| Formula | Case | Functional | Fe displacement from the ideal lattice site [angstrom] |
|---|---|---|---|
| corundum (alumina) | iron-for-aluminum substitution, neutral, 5 unpaired electrons | r2SCAN | 0.08 |